Simulation summary

Calculations on lanthanum and tantalum co-doped HfO2, antipolar orthorhombic phase (Pbca), at 6.25% and 6.25% of cation sites, respectively (εxx = εyy = +2% referred to the polar phase's (001) plane, this phase's own lowest-energy orientation, one SQS realization, Hf28La2Ta2O64) with r2SCAN+rVV10 yield a mean Bader charge of La of 2.15 e, a mean Bader charge of Hf of 2.73 e, a mean Bader charge of Ta of 3.04 e and a mean Bader charge of O of -1.36 e. With r2SCAN+rVV10, we obtain for Pca2₁ ZrO2 with La on 6.25% and Nb on 6.25% of the cation sites (εxx = εyy = +2% referred to the polar phase's (001) plane, this phase's own lowest-energy orientation, one SQS realization, Zr28La2Nb2O64) a mean Bader charge of La of 2.16 e, a mean Bader charge of Zr of 2.69 e, a mean Bader charge of Nb of 2.86 e and a mean Bader charge of O of -1.33 e.